{"compound": "Cl/Al(110) at a coverage of 2.2 atoms/nm²", "system": "recoil ejection of Cl from the surface, outermost Cl atom with 1 Cl-Al bond to the surface, 5.266 eV recoil along the outward surface normal, 0.90 nm² cell, 0 K, single trajectory", "method": "r²SCAN molecular dynamics", "greatest force pulling the Cl back [eV/Å]": 2.24, "rise of the Cl at the greatest force [Å]": 0.61, "angle of its flight from the normal (as the Cl comes clear) [degrees]": 1, "kinetic energy of its lateral motion (as the Cl comes clear) [eV]": 0.00, "kinetic energy of the slab (as the Cl comes clear) [eV]": 0.06, "largest displacement in the slab (as the Cl comes clear) [Å]": 0.94}